First-principles data

According to r2SCAN, monoclinic K₂Au₄AsP in Pc (2/2 SL) has a mean distance from P to its 4 nearest neighbours of 2.332 Å and a mean distance from As to its 4 nearest neighbours of 2.442 Å.